Q: What does r2SCAN+rVV10 give for the etch step (*O)2(*SiF)SiF + F2(g) → (*O)2SiF2 + *SiF2 (F2 breaking the Si-Si dimer bond; O inserted in two of its back bonds) on Si(100)-(2×1), with one F on each dimer atom (1.18 nm² cell) (remark: not checked against measurements)?
A: The reaction energy ΔE_r (product relative to isolated reactants) is -9.03 eV.

Q: What does r2SCAN+rVV10 give for the reaction Si-O + HF → Si-F + H-O of one molecule with one Si-O bond in organosilicate glass (SiCOH) with one methyl group to each Si (modelled as Si22C22O33H66) (at one 1.62 Å bond picked as typical, with the attacked Si bonded to 3 O and 1 C, and the leaving O to 2 Si at an angle of 150° to the bond, before the molecule comes) (remark: the glass is a bond-switching model)?
A: The Bader charge on Si at the site of attack is 3.16 e and the partial charge (Bader) on the leaving O is -1.65 e.

Q: What does PBEsol ΔSCF on r2SCAN+rVV10 geometries give for a Cl atom (bonded to Al) of intact adsorbed AlCl3 on bare NiAl (110) substrate (1.08 nm⁻² coverage) (remark: its lab check passed, but had no case like this)?
A: The Fermi-referenced Cl 2p3/2 XPS binding energy calibrated to a single measured peak is 198.55 eV.

Q: What does ωB97M-V//ωB97X-D3(BJ) give for gaseous Ti(NMe2)2(OH)2 (name: bis(dimethylamido)dihydroxotitanium)?
A: The N(2p) character of the hole left by vertical ionisation is 66 %, the H(1s) character of the hole left by vertical ionisation is 17 %, the Ti(3d) character of the hole left by vertical ionisation is 9 % and the root-mean-square radius of the orbital emptied on vertical ionisation is 1.6 angstrom.

Task: estimate the PBE0-D3(BJ)//ωB97X-D3(BJ) result for the gas-phase dissociative electron attachment e⁻ + AlCl → Al⁻ + Cl (remark: not checked against measurements).
Answer: thermochemical reaction threshold ΔE(0 K) 4.60 eV

Q: What does r2SCAN+rVV10//rev-vdW-DF2 give for cyclic C(C)CCHCHCHCH adsorbed on the Ru(10-15) surface (remark: the same calculation in rev-vdW-DF2 missed its lab check)?
A: The reaction energy of formation from gaseous CH4 and gaseous H2 is 6.28 eV.

Task: estimate the DFT-r2SCAN result for the V_As-V_Ga complex in CuAu-I ordered In0.5Ga0.5As [P-4m2, No. 115] (In and Ga in alternate (001) planes (the real alloy is mostly random), charge 0, atom: Ga with 3 As at 2.41 Å, 3.1 Å from the defect).
Answer: QTAIM atomic charge of Ga in the ground state 0.61 e and defect-induced change in the Bader charge on gallium -0.07 e

Task: estimate the PBEsol on r2SCAN+rVV10 geometries result for Ge in place of Zr at the 180° domain wall on (010) in polar orthorhombic (Pca21) ZrO2 (with the tetragonal pattern kept and the polar layers in register, charge 0, defect at (0, 0, 0) of the non-polar parent's cell, one defect per 54 Å² of wall, wall moving with oxygen staying in its cation tetrahedron) (remark: not checked against measurements; the wall slides freely from some places).
Answer: energy barrier for the DW to step through the point defect, easy direction of motion 0.023 eV, domain-wall step barrier through the defect, harder direction 0.234 eV, E_a for domain-wall motion past the defect (overall, easy direction) 0.705 eV and overall energy barrier for the domain wall to pass the defect, harder direction 0.705 eV